CrB-type scandium monosilicide, Hf_Sc center, 1 in every 14 substituted by vdW-DF (remark: doubtful: it includes the strain energy of another functional's geometry) → substitutional energy 0.3 eV
ZnIn2SiO6 (R-3), Cd_Zn center, 1 in every 4 substituted by hybrid DFT (HSE06) (remark: doubtful: it includes the strain energy of another functional's geometry) → substitutional energy 1.2 eV
MoNi5 (F-43m), Re substituting for Mo, 1 in 4 by MACE-MPA-0 (machine-learned potential) → substitutional energy 0.7 eV
Fe4CoGa (P4/mmm), Zn_Ga center, 1 in every 4 substituted by DFT (PBEsol) → substitutional energy 0.5 eV
RbCdCrCl6 (P312), Mn_Cr center, 1 in every 6 substituted by r2SCAN+rVV10 → substitutional energy 0.7 eV
B20 RuGe (P213), Sn substituting for Ru, 1 in 16 by DFT-LDA (remark: doubtful: it includes the strain energy of another functional's geometry) → substitutional energy 2.3 eV
IrRhNi2Al4 (P4/mmm), Fe_Ni center, 1 in every 8 substituted by MS1 (remark: doubtful: it includes the strain energy of another functional's geometry) → substitutional energy 0.4 eV
barium hafnium sulfide (Cmmm), Nb_Hf center, 1 in every 6 substituted by SevenNet-0 (machine-learned potential) → substitutional energy 2.3 eV